First-principles data

Q: What does DFT-r2SCAN give for Al₂MoTi₃ [Cmmm] (with the lattice vectors of Ti₃MoGa₂)?
A: The K0 is 154 GPa.

Q: What does DFT-r2SCAN give for V2Au2Al3Ga [Fmmm] (on the lattice of Ti2Au2Al3Ga)?
A: The N(E) within ~0.2 eV of EF is 0.457 states/eV per atom.

Task: estimate the PBEsol+DMFT result for MoCrN₂ [Cm].
Answer: largest long-lived d-shell local moment in the paramagnetic state 2.256 μB and instantaneous d-shell moment (maximum over sites) 2.721 μB

Task: estimate the AM05 result for CdZrCu4 [F-43m] (remark: doubtful: it includes the strain energy of another functional's geometry).
Answer: E_f -0.18 eV per atom

Task: estimate the DFT (LDA) result for Co₅Rh [C2/m].
Answer: net magnetization 1.35 Bohr magnetons per atom

Task: estimate the DFT (LDA) result for Ti6IrBi [Pm-3] (at 6 GPa) (remark: doubtful: the average over energy may be far from the value at the Fermi level itself, and can even change the other way).
Answer: N(E) within ~0.2 eV of EF 1.146 states/eV per atom

Q: What does DFT-HSE06 give for CuAg₂PO₄ [P1] (under uniaxial strain of +1.6% in the [001] direction)?
A: The a-axis lattice constant is 4.961 Å, the cell parameter along the b axis is 4.900 Å, the unit cell dimension c is 5.563 Å, the crystallographic density Dx is 5.786 g/cc, the mean nearest-neighbor separation is 1.778 Å and the minimum first-shell distance around Ag is 2.320 Å.

Q: What does SevenNet-0 (machine-learned potential) give for Pt₃ReY₂Si₄ [P4̄m2]?
A: The Hill shear modulus is 30.77 GPa, the Young's modulus (Voigt–Reuss–Hill average) is 86.90 GPa, the single-crystal elastic constant C11 is 191.5 GPa, the single-crystal elastic constant C12 is 139.8 GPa, the single-crystal elastic constant C13 is 150.8 GPa and the single-crystal elastic constant C33 is 224.0 GPa.

Q: What does DFT-PBEsol give for NaTaF6 [P42/mcm] (remark: doubtful)?
A: The me* is 6.36 m0.

Task: estimate the PET-OMAD-S+D3(BJ) (machine-learned potential) result for C₂H₆Br₅SeTa [Cmc2₁] (biaxially strained by -0.8% in the (100) plane).
Answer: cell volume per atom 17.8 Å^3/atom

Q: What does PET-OMAD-S (machine-learned potential) give for NiPt3Si8 [Pm-3m] (+1.2% biaxial strain in the (110) plane)?
A: The total energy per atom referenced to zero strain is 1.577 meV/atom and the mean in-plane stress (negative in compression) is 1.555 GPa.

Q: What does DFT-HSE06 give for AgRb₃H₄ [Imm2] (remark: doubtful)?
A: The directional harmonic mean hole mass ⟨1/mh*⟩⁻¹ is 1.316 m0.